Simulation summary

DFT-PBEsol run on Ti4CuZn in P4/mmm, (110) surface, 6.2 Å film finished: surface energy per unit area = 2.16 J/m^2
EAM (force field) run on monoclinic Ti7PtAg4 in C2/m, no. 12 (remark: doubtful: it relaxed to a cell whose proportions differ from the given one's by over 8%) finished: volume = 17.5 Å³ per atom
vdW-DF-cx run on Sc4BiTe2S in Pmmm finished: DOS within ~0.4 eV of E_F = 0.630 states/eV per atom
DFT (LDA) run on monoclinic ZrS2Br2 in C2/m, no. 12 finished: hole effective mass m_h* harmonically averaged over directions = 2.816 m0
hybrid DFT (HSE06) run on orthorhombic NbWB in Cmcm, no. 63, (100) slab, film 8.1 angstroms in thickness finished: calculated E_g = 0.00 eV
HISS+SOC run on hexagonal FrSnAs in P63mc, no. 186 finished: calculated minimum vertical band gap = 0.464 eV, hole effective mass m_h* harmonically averaged over directions = 0.151 m0
DFT (r2SCAN) run on VFe2Pt3 in P4/mmm, (110) surface, 7.6 Å film (remark: doubtful) finished: DOS within ~0.2 eV of E_F = 0.853 states/eV per atom, spin polarization near the Fermi level = -34.23 %, maximum spin magnetic moment on a single atom = 3.390 μ_B
PET-MAD-S 1.6 (machine-learned potential) run on tetragonal BaCdAsF in P4/nmm, no. 129, (100) slab, film 10.9 angstroms in thickness finished: surface energy per unit area = 0.69 J/m^2
DFT (r2SCAN) run on Pb2CdSe2Te in P-3m1 finished: cell length a = 4.334 Å, unit-cell edge length c = 10.64 Å
DFT-PBEsol run on hexagonal Ti3Co2Li3 in P-62m, no. 189 finished: DOS within ~0.4 eV of E_F = 0.801 states/eV per atom
r2SCAN+SOC run on orthorhombic WPt3 in Pmmn, no. 59, (100) slab, film 9.1 angstroms in thickness finished: surface energy per unit area = 2.05 J/m^2
BEEF-vdW run on trigonal TiSnPt2Se8 in P3m1, no. 156, neutral Se vacancy defect (Vac_Se) (site 1 of 8), 36-atom supercell finished: DOS within ~0.4 eV of E_F = 0.309 states/eV per atom
DFT-PBEsol run on Ca2PtO4 in Pbam, F substituting for O (next to 2 Pt), 1 in 16 finished: substitutional energy = -0.28 eV
optPBE-vdW run on monoclinic ordered InP0.6Sb0.4 in C2, no. 5, (100) slab, film 19.4 angstroms in thickness finished: calculated minimum vertical band gap = 0.663 eV
r2SCAN+D3(BJ) run on monoclinic Hf2TaSSe5 in Cm, no. 8 finished: volume = 23.6 Å³ per atom
DFT (r2SCAN) run on MgCu2GeSe4 in I-42m, neutral Cu-on-Mg antisite, 32-atom cell finished: mean radial shift ⟨Δr⟩ of the defect's first neighbours (negative if inward) = -0.137 Å, largest displacement magnitude among host-lattice atoms = 0.137 Å